Calculations on a surface Zr atom (bonded to 6 O and H, and to C of the adsorbate; 1.3 Å below the adsorbate-free surface's top heavy atom) beside intact adsorbed ZnEt2 on hydroxylated monoclinic ZrO2(-111), with 4.5 bridging OH per nm² (coverage 0.75 per nm²) with HSE06 ΔSCF on r2SCAN+rVV10 geometries (remark: its lab check passed, but had no case like this; a bond of the surface opens; less sure for a transition metal in a compound) yield a core-level Zr 3d5/2 binding-energy shift (relative to the substrate's own line) of 0.21 eV.